Calculated properties

Compound, Case, Theory, Remark, Sole stable charge state within the Al0.25Ga0.75N band gap [e]
Ga substituting for Al near the interface of Al2O3 on Al0.25Ga0.75N(0001), "4.8 Å into the amorphous Al2O3 from interface 2, the N face, (000-1), of Al0.25Ga0.75N against Al2O3, at a site bonded to 5 O", HISS, one site in one model; shallow levels aren't counted, 0.00